First-principles data

[r2SCAN+SOC] Au1 Na1 Se2 (space group P21/c, #14), conduction-band electrons (remark: The undoped crystal's own electrons and holes change the coefficient by 10 μV/K or more up to 10¹⁸ per cm³ at 900 K, and the second set's often at heavier doping and lower temperature too. Those values hang on the gap, and on giving electrons and holes the same relaxation time. r2SCAN usually makes a gap too narrow. HSE06 gives these bands a gap of 1.56 eV): Seebeck coefficient (1e+18 cm⁻³ doping, 600 K) = -726 μV/K, Seebeck coefficient (1e+19 cm⁻³ doping, 600 K) = -528 μV/K, Seebeck coefficient (1e+20 cm⁻³ doping, 600 K) = -330 μV/K, Seebeck coefficient (1e+21 cm⁻³ doping, 600 K) = -138 μV/K
[r2SCAN+SOC] half-Heusler ScPdSb, conduction-band electrons (remark: The undoped crystal's own electrons and holes change the coefficient by 10 μV/K or more up to 10¹⁸ per cm³ at 300 K, up to 10¹⁹ at 600 K and up to 10²⁰ at 900 K, and the second set's often at heavier doping and lower temperature too. Those values, of which some even have their sign reversed, hang on the gap, and on giving electrons and holes the same relaxation time. HSE06 gives these bands a gap of 0.40 eV): Seebeck coefficient (1e+18 cm⁻³ doping, 600 K) = 40 μV/K, Seebeck coefficient (1e+19 cm⁻³ doping, 600 K) = -148 μV/K, Seebeck coefficient (1e+20 cm⁻³ doping, 600 K) = -290 μV/K, Seebeck coefficient (1e+21 cm⁻³ doping, 600 K) = -120 μV/K
[HSE06+SOC] Ag2SeO4 (space group Fddd), electrons: Seebeck coefficient (1e+18 cm⁻³ doping, 600 K) = -456 μV/K, Seebeck coefficient (1e+19 cm⁻³ doping, 600 K) = -262 μV/K, Seebeck coefficient (1e+20 cm⁻³ doping, 600 K) = -99 μV/K
[r2SCAN+SOC] ordered Sc2Se0.5S2.5 (space group C2/m, #12), conduction-band electrons (remark: The undoped crystal's own electrons and holes change the coefficient by 10 μV/K or more up to 10¹⁹ per cm³ at 600 K and up to 10¹⁹ at 900 K, and the second set's often at heavier doping and lower temperature too. Those values hang on the gap, and on giving electrons and holes the same relaxation time. r2SCAN usually makes a gap too narrow. HSE06 gives these bands a gap of 0.95 eV): Seebeck coefficient (1e+18 cm⁻³ doping, 600 K) = -261 μV/K, Seebeck coefficient (1e+19 cm⁻³ doping, 600 K) = -333 μV/K, Seebeck coefficient (1e+20 cm⁻³ doping, 600 K) = -155 μV/K, Seebeck coefficient (1e+21 cm⁻³ doping, 600 K) = -24 μV/K
[HSE06+SOC] Na8 O18 Si6 Sn1 (space group R-3m, #166), conduction-band electrons: Seebeck coefficient (1e+18 cm⁻³ doping, 600 K) = -490 μV/K, Seebeck coefficient (1e+19 cm⁻³ doping, 600 K) = -295 μV/K, Seebeck coefficient (1e+20 cm⁻³ doping, 600 K) = -122 μV/K
[HSE06+SOC] AgTiO(AsO4) (space group C2/c), electrons: Seebeck coefficient (1e+18 cm⁻³ doping, 600 K) = -674 μV/K, Seebeck coefficient (1e+19 cm⁻³ doping, 600 K) = -477 μV/K, Seebeck coefficient (1e+20 cm⁻³ doping, 600 K) = -288 μV/K, Seebeck coefficient (1e+21 cm⁻³ doping, 600 K) = -133 μV/K
[HSE06+SOC] Li2 O2 (space group P-6m2, #187), p-type conduction: Seebeck coefficient (1e+18 cm⁻³ doping, 600 K) = 773 μV/K, Seebeck coefficient (1e+19 cm⁻³ doping, 600 K) = 575 μV/K, Seebeck coefficient (1e+20 cm⁻³ doping, 600 K) = 378 μV/K, Seebeck coefficient (1e+21 cm⁻³ doping, 600 K) = 191 μV/K
[HSE06+SOC] As4 Hg1 Mg1 Si2 (space group I-4, #82), p-type conduction: Seebeck coefficient (1e+18 cm⁻³ doping, 600 K) = 622 μV/K, Seebeck coefficient (1e+19 cm⁻³ doping, 600 K) = 428 μV/K, Seebeck coefficient (1e+20 cm⁻³ doping, 600 K) = 255 μV/K, Seebeck coefficient (1e+21 cm⁻³ doping, 600 K) = 120 μV/K
[r2SCAN+SOC] Ba2CaWO6 (space group I4/m), holes: Seebeck coefficient (1e+18 cm⁻³ doping, 600 K) = 844 μV/K, Seebeck coefficient (1e+19 cm⁻³ doping, 600 K) = 645 μV/K, Seebeck coefficient (1e+20 cm⁻³ doping, 600 K) = 447 μV/K, Seebeck coefficient (1e+21 cm⁻³ doping, 600 K) = 248 μV/K
[HSE06+SOC] CaIn2O4 (space group Cmcm), holes: Seebeck coefficient (1e+18 cm⁻³ doping, 600 K) = 784 μV/K, Seebeck coefficient (1e+19 cm⁻³ doping, 600 K) = 586 μV/K, Seebeck coefficient (1e+20 cm⁻³ doping, 600 K) = 389 μV/K, Seebeck coefficient (1e+21 cm⁻³ doping, 600 K) = 204 μV/K
[r2SCAN+SOC] Cd2P3I (space group C2/c), holes: Seebeck coefficient (1e+18 cm⁻³ doping, 600 K) = 642 μV/K, Seebeck coefficient (1e+19 cm⁻³ doping, 600 K) = 445 μV/K, Seebeck coefficient (1e+20 cm⁻³ doping, 600 K) = 258 μV/K, Seebeck coefficient (1e+21 cm⁻³ doping, 600 K) = 111 μV/K
[r2SCAN+SOC] As1 Cd1 P1 (space group I212121, #24), conduction-band electrons (remark: The undoped crystal's own electrons and holes change the coefficient by 10 μV/K or more up to 10¹⁸ per cm³ at 900 K, and the second set's often at heavier doping and lower temperature too. Those values hang on the gap, and on giving electrons and holes the same relaxation time. r2SCAN usually makes a gap too narrow. HSE06 gives these bands a gap of 1.16 eV): Seebeck coefficient (1e+18 cm⁻³ doping, 600 K) = -483 μV/K, Seebeck coefficient (1e+19 cm⁻³ doping, 600 K) = -290 μV/K, Seebeck coefficient (1e+20 cm⁻³ doping, 600 K) = -128 μV/K
[r2SCAN+SOC] wurtz-stannite Li2CdSiS4, p-type conduction: Seebeck coefficient (1e+18 cm⁻³ doping, 600 K) = 701 μV/K, Seebeck coefficient (1e+19 cm⁻³ doping, 600 K) = 502 μV/K, Seebeck coefficient (1e+20 cm⁻³ doping, 600 K) = 305 μV/K, Seebeck coefficient (1e+21 cm⁻³ doping, 600 K) = 117 μV/K
[HSE06+SOC] Bi1 Mg1 Sb1 Sr2 (space group Cmc21, #36), conduction-band electrons: Seebeck coefficient (1e+18 cm⁻³ doping, 600 K) = -467 μV/K, Seebeck coefficient (1e+19 cm⁻³ doping, 600 K) = -272 μV/K, Seebeck coefficient (1e+20 cm⁻³ doping, 600 K) = -108 μV/K
[HSE06+SOC] K2 O7 U2 (space group P21/c, #14), p-type conduction: Seebeck coefficient (1e+18 cm⁻³ doping, 600 K) = 727 μV/K, Seebeck coefficient (1e+19 cm⁻³ doping, 600 K) = 528 μV/K, Seebeck coefficient (1e+20 cm⁻³ doping, 600 K) = 331 μV/K, Seebeck coefficient (1e+21 cm⁻³ doping, 600 K) = 142 μV/K
[HSE06+SOC] Al1 N1 (space group R3m, #160), conduction-band electrons: Seebeck coefficient (1e+18 cm⁻³ doping, 600 K) = -579 μV/K, Seebeck coefficient (1e+19 cm⁻³ doping, 600 K) = -382 μV/K, Seebeck coefficient (1e+20 cm⁻³ doping, 600 K) = -193 μV/K, Seebeck coefficient (1e+21 cm⁻³ doping, 600 K) = -54 μV/K